reaction tmm* → CH2C(CH)CH2* + H* on Al-terminated Ni2Al3(10-11), tmm: trimethylenemethane by harmonic transition-state theory on RPBE//rev-vdW-DF2 → log10 kf(200 °C) in s⁻¹ -6.9, log10 kf(300 °C) in s⁻¹ -3.4, log10 kf(400 °C) in s⁻¹ -0.9, lg(k_rev/s⁻¹) at 300 °C, site-normalised, unit coverages -1.1
the reaction Co(CO)3(NO)* → Co(CO)3* + NO* on Si-terminated CoSi2(111) precovered with 2.7 N(CH3)2 per nm², 1.12 nm² cell by harmonic transition-state theory on RPBE//rev-vdW-DF2 (remark: DFT didn't follow the whole path; may be too fast, as any rise to the separated fragments isn't counted; the reactant is unbound in this method, so this means little) → log10 kf(200 °C) in s⁻¹ 1.7, log10 kf(300 °C) in s⁻¹ 3.4, log10 kf(400 °C) in s⁻¹ 4.5